First-principles data

Within HSE06 + transition-state theory with r2SCAN prefactors, vacant O site in amorphous InGaZnO4 (S2 (168-atom structural model)) (remark: a learned potential made the glass; not checked against measurements) is found to have an activation energy of the defect's diffusivity (charge +2, 100 to 400 °C) of 1.13 eV and a log10 of the diffusivity's Arrhenius prefactor in cm²/s (charge +2, 100 to 400 °C) of -2.1.